r2SCAN meta-GGA predicts that CaGe(SO4)3 (space group No. 161) has a distance to the next valence band of 0.00 eV. r2SCAN meta-GGA gives Ca6Sn2NH (space group No. 225) a distance to the next valence band of 0.00 eV.